Simulation summary

When an O atom (bonded to 1 In, 1 Ga and 1 Zn; 2.92 Å from the defect) at an O vacancy (charge 0; the missing O was bonded to 1 In and 3 Zn; nearest metals In at 1.5 Å, Zn at 2.0 Å, Zn at 2.1 Å, Zn at 2.2 Å and Ga at 3.9 Å) in amorphous InGaZnO4 (a-InGaZnO4) is calculated with HSE06 on r2SCAN geometries (remark: such values missed their lab check; a learned potential made the glass), the C_Q(¹⁷O) is 6.01 MHz.
We ran r2SCAN+rVV10 on the etch step (*O)SiF3 + H2S(g) → *OH + SiF3(SH)(g) (H2S breaking the last Si-O back bond; once the site has reacted with 2 HF) on amorphous SiO2 surface bearing 4.1 OH per square nanometer (at the Si that starts bonded to F at 1.56, F at 1.57, F at 1.57 and O at 1.60 Å, whose 1.60 Å bond breaks, 1.45 nm² cell) (remark: one patch of a glass that a learned potential made; one site of one small amorphous model; the surface is metastable, as it has a lower form) and found that its E_HOMO − E_vac of the slab before reaction is -8.19 eV, its lowest unoccupied level of the slab relative to the vacuum level before reaction is -1.76 eV, its position of the slab's highest occupied electronic level after the step and loss of any gaseous product (vacuum level set to zero) is -8.16 eV and its lowest unoccupied orbital energy ε_LUMO of the slab relative to E_vac (post-step, any volatile product removed) is -1.77 eV.
We ran PBEsol ΔSCF on r2SCAN+rVV10 geometries on a C atom (in C8H10O2Ru; bonded to 3 H and C; 3.3 Å above the adsorbate-free surface's top heavy atom) of the adsorbed product of the step Ru(dmbd)(CO)3 → Ru(dmbd)(CO)2* + CO* (dmbd = 2,3-dimethylbutadiene) on pristine TiN(100) (coverage 0.86 per nm²) (remark: its lab check passed, but had no case like this; the product may have lower forms) and found that its Fermi-referenced C 1s XPS binding energy calibrated to a single measured peak is 285.25 eV.
We ran LAK on r2SCAN geometries on an O atom (bonded to 1 In, 1 Ga and 2 Zn; 2.77 Å from the defect) at an O vacancy holding one H (charge -1; as H on metal; the missing O was bonded to 2 In and 1 Zn; nearest metals Ga at 1.1 Å, Zn at 1.8 Å, Zn at 2.0 Å, In at 3.3 Å and Zn at 3.4 Å) in a-In–Ga–Zn–O with cation ratio In:Ga:Zn = 3:1:1 (remark: such values missed their lab check; a learned potential made the glass; it may ionize in a larger cell; metals trap two of the electrons, and in HSE06 such forms are almost never as stable as charge +1) and found that its C_Q(¹⁷O) is 3.15 MHz.
We ran HSE06 on r2SCAN geometries on an O atom (bonded to 3 In and 1 Ga; 3.41 Å from the defect) at interstitial H (charge -1; as a hydroxyl; nearest metals In at 2.7 Å, In at 2.7 Å, Ga at 2.9 Å, In at 3.0 Å and In at 3.0 Å) in amorphous indium-gallium oxide (1:1 In:Ga) (remark: such values missed their lab check; a learned potential made the glass; metals trap two of the electrons, and in HSE06 such forms are almost never as stable as charge +1) and found that its C_Q(¹⁷O) is -1.84 MHz.
When the Sn(SH) + SH⁺ product channel in the gas-phase dissociation of Sn(SH)2⁺ is calculated with ωB97M-V//ωB97X-D3(BJ) (remark: not checked against measurements), the 0 K dissociation energy is 4.66 eV.
When the reaction SiN(CH3)2* + H* → HN(CH3)2* + Si* on Si-terminated MnP-type RhSi(011) (axes b < a < c) is calculated with rev-vdW-DF2 (remark: not checked against measurements), the energy of reaction with all species adsorbed separately is -0.29 eV.
When CHCCC* → CHC* + C2* on Ru(0001) is calculated with r2SCAN+rVV10//rev-vdW-DF2 (remark: the same calculation in rev-vdW-DF2 missed its lab check), the E_TS − E_IS, with the adsorbed reactant as initial state is 1.27 eV.
We ran r2SCAN+rVV10 on silicon-doped Hf0.5Zr0.5O2 in the polar Pca2_1 phase, Si on 6.25% of cation sites (clamped to the polar phase's (111) plane at -2% biaxial strain, in its own lowest orientation, one quasi-random Hf15Zr15Si2O64 cell) (remark: not checked against measurements) and found that its energy referenced to the polar Pca21 film is 0.0 meV per formula unit.
We ran r2SCAN on a Zn atom (bonded to 4 O; 3.32 Å from the defect) at interstitial H (charge -1; as H on metal; nearest metals Zn at 1.6 Å, Zn at 1.7 Å, In at 3.0 Å, Zn at 3.3 Å and In at 3.4 Å) in amorphous indium-zinc oxide (2:1 In:Zn) (remark: such values missed their lab check; a learned potential made the glass; usually not the lowest form at this charge) and found that its C_Q (e²qQ/h) of ⁶⁷Zn is -20.6 MHz and its η_Q is 0.74.
When interstitial hydrogen near the interfaces of SiO2 on the polar basal faces of 4H-SiC (1.6 Å into the amorphous SiO2 from interface 1, the Si face, (0001), of 4H-SiC against SiO2, bonded to 1 O at charge +1, bonded to 1 Si at charge -1) is calculated with TASK (remark: one site in one model; its depth differs with its charge; the same calculation in HSE06 missed its lab check), the +1/-1 CTL referenced to the 4H-SiC VBM is 2.03 eV.
When CF4 adsorbed on Co(0001) is calculated with detailed balance with unit sticking on r2SCAN+rVV10//rev-vdW-DF2 (remark: the same calculation in rev-vdW-DF2 missed its lab check on binding energies), the base-10 logarithm of the desorption rate constant in s⁻¹ at 200 °C is 12.8, the base-10 logarithm of the desorption rate constant in s⁻¹ at 300 °C is 13.0 and the base-10 logarithm of the desorption rate constant in s⁻¹ at 400 °C is 13.1.
When the reaction CH3C(O)CHC(CH2)O* → CH3CCHC(CH2)O* + O* on Mo(321) is calculated with rev-vdW-DF2, the C–O distance in the transition state, breaking bond is 1.80 angstrom, the magnitude of the imaginary vibrational wavenumber at the saddle point, slab kept rigid is 407 cm^-1, the net charge on the adsorbate at the saddle point (Bader partitioning) is -2.27 e and the ZPE correction to E_a,fwd is -0.07 eV.
We ran a collision-limit estimate on r2SCAN-D4//PBE0-D3(BJ) on the gas-phase reaction YCp2(hmds) → YCp2 + hmds (hmds: bis(trimethylsilyl)amido) (remark: not checked against measurements) and found that its upper-bound log10 k(p→∞) at 200 °C, with k in s⁻¹ is -27.6, its upper-bound log10 k(p→∞) at 300 °C, with k in s⁻¹ is -19.0 and its upper-bound log10 k(p→∞) at 400 °C, with k in s⁻¹ is -12.9.
When wurtzite Al0.75Sc0.25N with Hf on 6.25% of the cation sites and compensating vacancies on 2.08% of the cation sites (stress-free, one quasi-random Al32Sc12Hf3N48 cell, lowest unconstrained path found for polarization reversal in 48 formula units) is calculated with HSE06 on r2SCAN+rVV10 geometries, the theoretical bandgap (at the transition state) is 3.6 eV.
When Pca2_1 HfO2:(Al,Gd) with 3.12% Al and 3.12% Gd on the cation sublattice and 1.56% charge-compensating V_O on the O sublattice (stress-free, one quasi-random Hf30AlGdO63 cell, uniform polarization reversal with the polar and spacer layers swapping roles) is calculated with r2SCAN+rVV10 (remark: another path to the same state is lower; 4f levels left out), the V‡ per cation site is 35.33 Å3 and the theoretical bandgap (at the transition state) is 4.3 eV.
When a C atom (bonded to N and 3 C; one of 2 alike) of gaseous 1,4-di-tert-butyl-1,4-diazabutadiene (tBu-dad) (isolated molecule) is calculated with RPBE ΔSCF on r2SCAN+rVV10 geometries, the C 1s binding energy (referenced to the vacuum level, calibrated to one measured line) is 291.20 eV and the XPS chemical shift of C 1s vs. C bonded to 4 H in CH4(g) is 0.36 eV.
When an O atom (bonded to 4 In at 2.06 to 2.27 Å) in a-In–Ga–Zn–O with cation ratio In:Ga:Zn = 4:1:1 (defect-free, quenched sample 2) is calculated with r2SCAN (remark: such values missed their lab check; a learned potential made the glass), the C_Q(¹⁷O) is -1.90 MHz and the η_Q is 0.36.
When a N-on-Si antisite in β-silicon nitride (charge +2, spin 1/2, about Cs symmetry) is calculated with HSE06, the total nitrogen spin population is 0.98 electrons and the total silicon spin population is 0.02 electrons.
We ran CCSD(T)//PBE0-D3(BJ) on gaseous WO2Cl2 (10 Pa in 100 Pa of N2) (remark: not checked against measurements) and found that its log10 of the equilibrium fraction of formula units present as monomers at 100 °C is 0.0, its log10 of the equilibrium fraction of formula units present as monomers at 200 °C is 0.0, its log10 of the equilibrium fraction of formula units present as monomers at 300 °C is 0.0 and its log10 of the equilibrium fraction of formula units present as monomers at 400 °C is 0.0.
When N_Si in TaSi2(10-12) (Si termination, depth 4.2 Å) (N relaxes off the site) is calculated with RPBE on rescaled rev-vdW-DF2 geometries (remark: the same calculation in rev-vdW-DF2 missed its lab check on pure metals), the energy change on replacing one silicon atom with nitrogen drawn from gaseous NH3 less 3/2 H2, the removed atom going to solid silicon is 3.36 eV.
We ran HSE06 on the C self-interstitial in carbon in Fd-3m, no. 227 (charge -1, spin 1/2, about C2v symmetry, nucleus: C with 4 C at 1.56 to 1.58 Å, 2.56 Å from the atom with the most spin, mean of 2 alike) and found that its A_iso(¹³C) is 9.63 MHz, its b(¹³C) (where A∥ = a + 2b) is 0.92 MHz, its Voronoi atomic spin population ρ is 0.008 electrons, its integrated s spin density inside the atomic PAW sphere is 0.001 electrons and its PAW-sphere p spin population of the atom is -0.001 electrons.
When the gas-phase dissociative electron attachment e⁻ + AlMe2Cl → AlMeCl + CH3⁻ is calculated with ωB97M-V//ωB97X-D3(BJ) (remark: not checked against measurements), the 0 K thermochemical threshold energy is 3.58 eV.
When Ni3Sn in Pmmn, no. 59 (with the a axis shorter than b) is calculated with RPBE + Boltzmann transport (remark: the same calculation in r2SCAN missed its lab check), the electron mean free path λ along a at 295 K, from the ρλ product and the phonon-limited resistivity is 11.6 nm, the b-axis electron mean free path at 295 K, ρλ/ρ_ph is 12.3 nm, the c-axis electron mean free path at 295 K, ρλ/ρ_ph is 11.7 nm, the current-weighted average electronic mean free path in the a direction at 295 K is 12.4 nm, the current-weighted electron mean free path along the b axis at 295 K is 13.0 nm and the current-weighted electron mean free path along the c axis at 295 K is 12.5 nm.
When the initial uptake of tricarbonyl(trimethylenemethane)ruthenium after the inhibitor acetic acid (100 Pa; a layer with a one-molecule gap in each cell wherever it stays) on Cu2O(100) with 5.6 bridging OH per nm² (a model of copper's native oxide) versus amorphous SiO2 with 4.1 OH per nm² (precursor at 10 Pa) is calculated with transition-state theory on r2SCAN+rVV10 (no better than guessing on published processes) (remark: this method missed its lab check on sticking probabilities; first steps on ideal surfaces, not a film's selectivity; one patch of a glass that a learned potential made; the limits are for a further step that takes 1 s or no time; the reference surface relaxed to a lower form; the slab has a lower form; this approach missed its lab check on selectivity; uptake on oxidised Cu is rough), the lower-bound log₁₀ uptake-rate ratio, oxidised Cu/SiO2, at 150 °C is -7.1, the lower-bound log₁₀ uptake-rate ratio, oxidised Cu/SiO2, at 250 °C is -5.9, the upper limit of the base-10 logarithm of the uptake rate on oxidised copper relative to SiO2 at 150 °C is -3.3 and the upper limit of the base-10 logarithm of the uptake rate on oxidised copper relative to SiO2 at 250 °C is -0.5.
We ran r2SCAN+rVV10 on polar o-ZrO2 with 12.5% of the cations replaced by Ga and 3.12% of the O sites left vacant as compensation ((111) film at +2% biaxial strain, one quasi-random Zr28Ga4O62 cell) (remark: not checked against measurements; the polar phase is strongly distorted) and found that its a lattice parameter is 5.294 angstrom, its unit-cell edge b is 5.056 angstrom and its c-axis length is 5.135 angstrom.
We ran r2SCAN+SOC on rock-salt lutetium monosulfide in Fm-3m, no. 225 (remark: not checked against measurements; the phonons aren't converged) and found that its λ_e-ph is 0.906, its transport e-ph coupling strength λ_tr is 1.34 and its logarithmic average phonon frequency ω_log is 9.80 meV.
We ran HISS on an Ir interstitial in 4H-silicon carbide (net spin 1 μB at charge 0 and 0 μB at charge -1) (remark: this method missed its lab check) and found that its E(−/0) - E_VBM is 2.33 eV and its E_CBM - E(−/0) is 1.35 eV.
When a Ta interstitial in wurtzite gallium nitride in P6_3mc, no. 186 (in the lowest form on its migration path) is calculated with r2SCAN (remark: a rival form or path lies close; the supercell may bias an open shell's anisotropy; not checked against measurements), the min eig(P_ij), elastic dipole tensor, q = +2, E_F − E_VBM = 0 (positive for expansion) is 23.3 eV, the middle principal elastic dipole moment at charge +2, Fermi level at VBM (sign convention: positive expands the crystal) is 29.5 eV and the maximum eigenvalue of the elastic dipole tensor P_ij for q = +2 and E_F = E_VBM (positive = expansive) is 32.0 eV.
We ran ωB97M-V/SMD//B3LYP-D4 on the reaction of the F⁻ anion with Si(SiH3)2(OH)–GeH3 (model compound for SiGe) that cleaves the Si–Ge linkage in water (3 further explicit waters, etchant at 1 mol/L, associative path) (remark: this method missed its lab check; the change with temperature is unreliable; rough, as its top isn't a saddle; a lower path may exist; ωB97M-V's barriers for Ge and SiGe are far above those from measured etch rates) and found that its overall free-energy barrier ΔG‡ (80 °C, largest climb from the reactants or any earlier minimum) is 65.1 kJ/mol and its log10 of the reaction rate per bond in 1/s from the Eyring equation at 80 °C with 1 M etchant is 3.2.
When gaseous Co2Sn2(Me)6(C2)(CO)6 (C2 has SMILES [C-]#[C-]) (from the crystal with space group P-1, 2 formula units per primitive cell) is calculated with r2SCAN on an unrelaxed geometry taken from a crystal, the energy of the S = 1 state relative to the S = 0 state is 157 kJ/mol, the energy of the S = 2 state relative to the S = 0 state is 472 kJ/mol, the energy of the S = 3 state relative to the S = 0 state is 770 kJ/mol, the energy of the S = 4 state relative to the S = 0 state is 1134 kJ/mol and the energy of the S = 5 state relative to the S = 0 state is 1497 kJ/mol.
We ran PBEsol on randomly distributed C interstitials in nickel disilicide in Fm-3m, no. 225 (5.8 per 100 lattice sites) (remark: many defects may have changed form on relaxing; not fully relaxed) and found that its d_min(C–C) is 2.62 angstrom, its closest C···Ni contact is 1.89 angstrom, its closest C···Si contact is 1.79 angstrom, its d_min(Ni–Ni) is 2.47 angstrom, its closest Ni···Si contact is 2.18 angstrom and its d_min(Si–Si) is 2.36 angstrom.